## interstitial N in a stack of orthorhombic Hf0.5Zr0.5O2 between TiN(111) electrodes, 1.4 Å from the electrode's outer plane at interface 1, 6.3×10¹³ per cm²
DFT (PBEsol) results
remark: one site in one model
number of Bader electrons that the electrode gains from the defect: -0.89
Bader charge of the N atom: -1.73 e

## a-InGaO (In:Ga = 3:1), O atom (bonded to 4 In; 2.82 Å from the defect) at interstitial H (charge +1; as a hydroxyl; nearest metals In at 2.5 Å, In at 2.7 Å, In at 2.7 Å, In at 2.9 Å and In at 3.0 Å)
DFT (r2SCAN) results
remark: not checked against measurements; a learned potential made the glass; includes a lasting rearrangement of the glass; without the cell's charged background, about 0.2 eV higher per unit of positive charge; with the core hole its sign may differ
initial-state O 1s binding-energy shift (relative to its element's mean in the defect-free film): 0.33 eV
initial-state O 1s binding-energy shift (relative to the same atom without the defect): -0.13 eV

## Ga1 In1 O4 Zn1 (R3m, No. 160), Be atom occupying a Zn lattice site, ordered model, neutral, 1e20 defects/cm³, averaged over directions
r²SCAN + T-matrix and Boltzmann transport results
remark: this method missed its lab check; the real, disordered material conducts heat much less well; probably a little high, from the phonon mesh
reduction of the lattice thermal conductivity at 300 K: 10 %
added thermal resistivity at 300 K: 4.5 m K/kW

## adsorbed H2S on a bare monoclinic HfO2 (-111) surface, coverage 0.76 per nm², intact
HSE06-D3//r²SCAN+rVV10 results
remark: not checked against measurements; at best metastable, as a reacted form is lower in r2SCAN+rVV10
adsorption energy (negative if bound): -0.94 eV

## AlMe2Cl adsorbed on AlN(0001), with NH2 on three in four of the top Al atoms and NH3 on the rest, coverage 1.00 per nm², intact
HSE06-D3//r²SCAN+rVV10 results
remark: not checked against measurements; the slab has an unscreened polarization field; counts from the monomer, though the vapour can be largely dimers
adsorption energy (negative if bound): -1.47 eV

## reaction 2 Al(CH3CH(CH2)CH3)3(g) + Ni(Me-amd)2(g) → Ni(s) + 2 Al(CH3CH(CH2)CH3)2(Me-amd)(g) + 2 CH3C(CH2)CH3(g) + H2(g), Me-amd: N,N'-dimethylacetamidinate
ωB97M(2) with measured sublimation enthalpies results
remark: the same calculation in ωB97M-V missed its lab check
reaction enthalpy at 298 K: -2.06 eV

## 2H-MoS2 (P63/mmc) with a substitutional Ta_Mo density of 3.7×10²⁰ cm⁻³ (2% of the Mo sublattice), bulk layered crystal, periodic array of neutral dopants, at the undoped r2SCAN+rVV10 lattice, no spin-orbit coupling
r²SCAN on r²SCAN+rVV10 geometries results
remark: not checked against measurements
band velocity relative to the undoped band's (corrected for the array's band folding, at the Fermi surface): 0.98
spectral weight kept by the unfolded band (at the Fermi surface): 88 %
share of the band on Ta (at the Fermi surface): 2.9 %
share of the band on the replaced atom before doping (at the Fermi surface): 1.4 %

## unimolecular gas-phase decomposition of CrO2(NH2)2 to CrO2(NH2) + NH2
r²SCAN-D4//ωB97X-D3(BJ) results
remark: not checked against measurements; the double hybrid and the other functionals disagree; a structure keeps a stray imaginary mode
bond dissociation energy at 0 K: 2.91 eV

## F–Si(100)(2×1) with one Si–F bond per dimer atom, C atom (in CH3; bonded to 3 H, and to Si of the surface) of reacted AlMe2Cl (split into CH3AlClF (with F from the slab, on F) and CH3 (on Si)), coverage 0.85 per nm²
HSE06 ΔSCF on r²SCAN+rVV10 geometries results
remark: its lab check passed, but had no case like this; other products may be lower
core-level C 1s binding energy (from the vacuum level of the adsorbate-free surface, calibrated to one measured line): 290.02 eV

## Ir (Fm-3m, No. 225), He interstitial at the (111) CTB
DFT (r2SCAN) results
remark: not checked against measurements
segregation energy (on the lowest site in the fault, negative if bound): -0.123 eV

## antipolar orthorhombic (Pbca) ZrO2 with Gd on 6.25% of the cation sites, Sc on 6.25% of the cation sites and compensating vacancies on 3.12% of the O sites, stress-free, one quasi-random Zr28Gd2Sc2O62 cell
r²SCAN+rVV10 results
effective coordination number of O: 3.4
mean bond length of O: 2.148 Å

## Cu (Fm-3m, No. 225), freestanding 0.83 nm thick membrane with (111) surface orientation, made, 4 atomic layers
DFT (r2SCAN) results
density of states at the Fermi level: 0.313 states/(eV atom)

## wurtzite ZnO with Mg on 16.7% of the cation sites, stress-free, one quasi-random Zn40Mg8O48 cell
DFT (PBEsol) results
remark: not checked against measurements
longitudinal sound speed along c at open circuit: 6.52 km/s

## hydroxyl-covered (0001) face of alpha-Al2O3 with 15.3 bridged OH groups/nm², band of the antisymmetric C-H stretch of CH3 bonded to Si (4 modes per cell) at the reacting site after the step O-H* + SiMe2(NMe2)2 → O-SiMe2(NMe2)* + HNMe2, 1.4 nm² cell
rev-vdW-DF2 results
remark: the product may have lower forms
mean length of the stretching bonds: 1.103 Å

## the aqueous equilibrium [Ta(C2H3O2)(OH)4(H2O)] ⇌ [Ta(C2H3O2)(OH)5]⁻ + H⁺, ligand, in any protonation state: acetate
ωB97M-V/C-PCM//B3LYP-D4 with no outer waters and a literature proton hydration energy results
remark: the same calculation in ωB97M-V/SMD missed its lab check
pKa at 25 °C: 4.4

## Ti5Si3(0001) slab with one P atom substituted at the Si site 2.6 Å below its Si/Ti-terminated surface
RPBE on rescaled rev-vdW-DF2 geometries results
remark: the same calculation in rev-vdW-DF2 missed its lab check on pure metals
substitution energy (P taken from gaseous PH3 minus 3/2 H2, Si returned to solid Si): -0.75 eV
segregation energy (from the like site 5.1 Å deep, negative if this site is favored): 0.01 eV

## Al2 Cu1 (I4/mcm, No. 140), interstitial B (B_i) diffusion, at the highest saddle for diffusion along [001], B next to 4 Al and 2 Cu
DFT (r2SCAN) results
shortest B-Al distance: 2.11 Å
shortest B-Cu distance: 2.22 Å
distance of B from the nearest ideal Al site: 1.73 Å
length of B's hop: 1.24 Å

## gaseous Zr(NMe2)3, name: tris(dimethylamido)zirconium
binary-encounter-Bethe (BEB) theory on Hartree-Fock orbitals with an ωB97M-V threshold results
remark: not checked against measurements; Hartree-Fock's electronic state may differ from DFT's
peak total electron-impact ionization cross section: 28.4 Å²
electron energy at the peak of the ionization cross section: 74 eV

## electron-impact fragmentation of GaH2(OH) gas into the cation GaH(OH)⁺ and the atomic anion H⁻
B2GP-PLYP-D3(BJ)//ωB97X-D3(BJ) results
remark: not checked against measurements
thermochemical threshold energy at 0 K: 10.00 eV

## TiN(100) (bare) versus OH-terminated a-SiO2 at 4.1 per nm², initial uptake of RuO4 after the inhibitor CF3COOH (100 Pa; a layer with a one-molecule gap in each cell wherever it stays), precursor at 10 Pa
transition-state theory on rev-vdW-DF2//r²SCAN+rVV10 (no better than guessing on published processes) results
remark: this method missed its lab check on sticking probabilities; first steps on ideal surfaces, not a film's selectivity; one patch of a glass that a learned potential made; the limits are for a further step that takes 1 s or no time; the slab has a lower form; this approach missed its lab check on selectivity; uptake on TiN(100) is rough
lower limit of log10 of the uptake rate on TiN(100) over that on SiO2 (150 °C): 12.2
lower limit of log10 of the uptake rate on TiN(100) over that on SiO2 (250 °C): 10.7
lower limit of log10 of the uptake rate on TiN(100) over that on SiO2 (350 °C): 9.6
upper limit of log10 of the uptake rate on TiN(100) over that on SiO2 (150 °C): 24.7
upper limit of log10 of the uptake rate on TiN(100) over that on SiO2 (250 °C): 23.1
upper limit of log10 of the uptake rate on TiN(100) over that on SiO2 (350 °C): 21.9

## AlHF adsorbed on the Al-terminated (110) surface of γ-TiAl
r²SCAN+rVV10//rev-vdW-DF2 results
remark: the same calculation in rev-vdW-DF2 missed its lab check; the slab's lower magnetic state isn't used
formation energy (against Al(s) and HF(g)): -2.38 eV

## one Cu adatom on free-standing graphene with an isolated C vacancy at a biaxial tensile strain of 4%
HSE06+rVV10 on r²SCAN+rVV10 geometries results
remark: not checked against measurements; leaving the opening costs more
barrier to pass through the sheet from where it lands: 0.55 eV

## Si0.5Ge0.5(100)-(2×1), with one H on each dimer atom, then modified (H replaced by F: 3.3 per nm²), recoil ejection of SiF from the surface, kick along the outward normal to the group SiF as a whole, which has 3 Si-Ge bonds to the surface and whose Si lies 1.52 Å below the highest atom, 1.22 nm² cell at 0 K
RPBE on r²SCAN geometries results
remark: not checked against measurements
frozen-atom removal energy (to take neutral SiF far away with every atom frozen): 4.96 eV

## freestanding ZrO2 membrane with (011) faces and 8 cation layers, derived from the monoclinic P21/c polymorph, 1×2 cell, bare
r²SCAN+rVV10 results
remark: not checked against measurements
mean bond length in cation layer 1 (counted from the surface, mean of both faces): 2.078 Å
mean bond length in cation layer 2 (counted from the surface, mean of both faces): 2.138 Å
mean bond length in cation layer 3 (counted from the surface, mean of both faces): 2.141 Å
mean bond length in cation layer 4 (counted from the surface, mean of both faces): 2.145 Å